crystal & symmetry & case & theory & remark & ν at 50% cumulative κ$_L$ [THz] & phonon MFP Λ at κ$_{cum}$/κ$_L$ = 50% [nm] \\
\hline
cubic diamond (carbon) & - & substitutional Zr impurity, neutral, 1e20 defects/cm³, 300 K, relaxation-time approximation & PBEsol (partly with r2SCAN force constants) + T-matrix and Boltzmann transport & the same calculation in r2SCAN missed its lab check; from a small supercell, whose images affect the defect strongly & 10 & 150 \\
rock-salt magnesium monoxide & - & substitutional N on the O site, charge -1, no free-carrier scattering, 1e20 defects/cm³, 300 K, relaxation-time approximation & r2SCAN + T-matrix and Boltzmann transport & this method missed its lab check on dopants that give free carriers; the defect's scattering is probably a little low & 6.3 & 42 \\
β-Si3N4 & P63/m & interstitial B, charge +1, no free-carrier scattering, 1e20 defects/cm³, 300 K, relaxation-time approximation & PBEsol (partly with r2SCAN force constants) + T-matrix and Boltzmann transport & the same calculation in r2SCAN missed its lab check on dopants that give free carriers; the defect's scattering is probably a little low; this method makes the pure crystal's conductivity far too high & 3.3 & 240 \\
α-Al2O3 & R-3c & As on Al's site, charge -2, As relaxed off the site, no free-carrier scattering, 1e20 defects/cm³, 300 K, relaxation-time approximation & HSE06 (partly with r2SCAN force constants) + T-matrix and Boltzmann transport & the same calculation in r2SCAN missed its lab check on dopants that give free carriers; the defect's scattering is probably a little low & 3.8 & 41 \\